{"formula": "InScRb₂I₂Br₄", "sg": "P1̄", "xc": "r2SCAN", "D_calc [g/cm3]": 3.802, "mean NN distance [Å]": 2.923, "lattice parameter a [Å]": 7.748, "unit-cell edge length b [Å]": 7.843, "lattice constant c [Å]": 8.282, "mean I NN distance [Å]": 2.942}
{"formula": "Au₂TlSb", "sg": "R3̄m", "xc": "r2SCAN", "D_calc [g/cm3]": 12.33, "mean NN distance [Å]": 2.861, "lattice parameter a [Å]": 4.216, "lattice constant c [Å]": 18.91, "mean bond length between the Tl site and its 6 nearest neighbours [Å]": 2.983}
{"formula": "Ta₂Ca₃O₈", "sg": "R3̄m", "xc": "r2SCAN", "D_calc [g/cm3]": 5.391, "mean NN distance [Å]": 1.946, "lattice parameter a [Å]": 5.899, "lattice constant c [Å]": 18.71, "average distance between Ca and its 4 nearest neighbours [Å]": 2.347}
{"formula": "ordered NiZr₀.₅Ti₀.₅O₃", "sg": "R3", "xc": "HSE06", "D_calc [g/cm3]": 5.482, "mean NN distance [Å]": 1.962, "lattice parameter a [Å]": 5.176, "lattice constant c [Å]": 13.81, "average distance between Ti and its 6 nearest neighbours [Å]": 1.979, "average distance between Zr and its 6 nearest neighbours [Å]": 2.105}
{"formula": "HfBaSb₂", "sg": "R3̄m", "xc": "r2SCAN", "D_calc [g/cm3]": 7.182, "mean NN distance [Å]": 3.086, "lattice parameter a [Å]": 4.365, "lattice constant c [Å]": 23.51, "mean bond length between the Sb site and its 3 nearest neighbours [Å]": 2.964}
{"formula": "RuGe₂Al₆", "sg": "P6̄2m", "xc": "r2SCAN", "D_calc [g/cm3]": 4.588, "mean NN distance [Å]": 2.541, "lattice parameter a [Å]": 6.793, "lattice constant c [Å]": 3.696, "mean bond length between the Ge site and its 9 nearest neighbours [Å]": 2.746}
{"formula": "VCsCl₆", "sg": "F4̄3m", "xc": "HSE06", "D_calc [g/cm3]": 2.333, "mean NN distance [Å]": 2.430, "lattice parameter a [Å]": 10.41}
{"formula": "TlKSrO₂", "sg": "C2/m", "xc": "rVV10", "D_calc [g/cm3]": 5.666, "mean NN distance [Å]": 2.513, "lattice parameter a [Å]": 18.74, "unit-cell edge length b [Å]": 3.687, "lattice constant c [Å]": 6.332, "β (conventional cell) [°]": 103.3}